DFT results

crystal  symmetry  theory  compression modulus [GPa]
SnTeSe$_{4}$  P2/m, monoclinic  r²SCAN+rVV10  29
PTeCl$_{9}$  Ima2, orthorhombic  r²SCAN+rVV10  14
Hf$_{3}$Ni$_{7}$  P-1, triclinic  DFT-r2SCAN  189
KBiP2Se6  P21  r²SCAN+rVV10  21
SrNiSi$_{2}$  Cmcm, orthorhombic  DFT-r2SCAN  90
ZnGa2GeN4  I-42m  DFT-r2SCAN  192
SrAuSb  P6$_{3}$/mmc, hexagonal  r²SCAN+rVV10  57
C$_{20}$H$_{14}$N$_{4}$O$_{4}$  P-1, triclinic  r²SCAN+rVV10  14
C$_{28}$H$_{22}$Cd$_{3}$O$_{20}$P$_{4}$  P-1, triclinic  r²SCAN+rVV10  24
Sc$_{6}$Ge$_{2}$SiS$_{3}$  C2/m, monoclinic  DFT-r2SCAN  86
CaRu$_{2}$Zn$_{2}$B  P4/mmm, tetragonal  DFT-r2SCAN  121
Y$_{5}$Ru$_{4}$Zn  P4/mmm, tetragonal  DFT-r2SCAN  99
ordered In$_{0.5}$Al$_{0.5}$Sn  P4/mmm, tetragonal  DFT-r2SCAN  47
Hf2Pd2Al  P4/mbm  DFT-r2SCAN  154
ZrPdAuIn  F-43m  DFT-r2SCAN  146
La$_{4}$PtIn$_{12}$  Im-3m, cubic  DFT-r2SCAN  63
V$_{2}$W$_{2}$Mo$_{3}$  C2/m, monoclinic  DFT-r2SCAN  265
NbSbSe$_{4}$  C2/m, monoclinic  r²SCAN+rVV10  34
Y2Rh2Sb  Immm  DFT-r2SCAN  118
2H-AuAlO$_{2}$  P6$_{3}$/mmc, hexagonal  DFT-r2SCAN  195
La$_{3}$PS$_{6}$  Cmc2$_{1}$, orthorhombic  r²SCAN+rVV10  48
Cr$_{4}$Al$_{13}$Ge$_{4}$  F-43m, cubic  DFT-r2SCAN  105
Ti$_{9}$Zn$_{2}$Al  P4/mmm, tetragonal  DFT-r2SCAN  109
Sc$_{2}$ZrP  Cmcm, orthorhombic  DFT-r2SCAN  96